- Cr2WTa3C6 (space group P3): SevenNet-0 (machine-learned potential) (remark: without LO-TO splitting) ω_max(Γ) 756 cm^-1
- Ga2Al3P3As2 (space group R3m, no. 160): GFN1-xTB (tight binding) (remark: without LO-TO splitting) ω_max(Γ) 399 cm^-1